Computed values

Cd3Zn3S2Se4 [P3m1] by r2SCAN -> average electron effective mass 0.13 m0
manganese iron germanide MnFeGe [Pmmn], P = 6 GPa by PBEsol+DMFT -> largest persistent d-electron local moment in the paramagnet 2.819 μ_B, maximum instantaneous local moment of a d shell 3.153 μ_B
intermetallic Ta5Ni [P4/mmm] by TASK -> density of states within about 0.2 eV of the Fermi energy 1.061 states/eV per atom
RuGe [P6/mmm], on the lattice of FeGe by AM05 -> density of states within about 0.2 eV of the Fermi energy 1.269 states/eV per atom, spin polarisation of the electronic states near the Fermi level -5.51 %, largest single-site spin moment (m_max) 0.257 μ_B
intermetallic W8Pt [I4/mmm], P = 4 GPa by GAM -> volume 16 A^3/atom
C7H6N2 [P21], P = 0.5 GPa by HSE06+D3 -> a-axis length 7.372 angstrom, cell parameter along the b axis 5.655 angstrom, c-axis lattice parameter 7.570 angstrom, mass density 1.425 g cm⁻³, mean nearest-neighbour distance 1.129 angstrom, smallest first-neighbour distance of nitrogen 1.026 angstrom
ordered GaAs0.2Sb0.8 [I-4], at the lattice parameters of In5AsSb4 by SevenNet-0+D3(BJ) (machine-learned potential) -> G_VRH 14.10 GPa, Hill Young's modulus EH 31.12 GPa, C11 30.74 GPa, C12 3.49 GPa, C13 4.71 GPa, C33 30.42 GPa
Rb2CaSe2O8 [R-3m], at the lattice parameters of Rb2PbSe2O8 by OFR2 -> calculated lowest direct bandgap 3.639 eV